Crystal & Space group & experiment & Method & Calculated band gap [eV] \\
\hline
rock-salt SrS & Fm-3m & band gap 4.1 eV (298 K) & GW (G0W0@PBE) & 3.89 \\